DFT-PBEsol gives AlBaAs₂O₈ in P-3m1, no. 164 a volume of 15 Å³/atom.
DFT (LDA) predicts that BiPd₅Se₂ in I4/mmm, no. 139 (remark: doubtful: it includes the strain energy of another functional's geometry) has an energy of formation of -0.3 eV/atom.
DFT-r2SCAN gives a neutral Ni interstitial in La2Ni4AgP3 in P-4m2 (30-atom cell) a density of states within about 0.4 eV of the Fermi level of 0.502 states/eV per atom.
GLLB-SC predicts that a Sr_{Ca} center in β-CaB₂H₈ in P4₂/m, no. 84 (sublattice concentration 1/4) has a computed widest gap near the Fermi level of 9.105 eV and a computed gap between filled and empty levels of 9.105 eV.